Simulation summary

According to PBE, the (11-20) surface plane of CaHfO2F2 (No. 160) (film thickness 7.4 Å) has an ionization energy of 5.68 eV.

According to HSE06@PBE, the (100) surface of tetragonal SrHfO3 (I4/mcm) (5.7 Å film) has an ionization energy of 6.51 eV.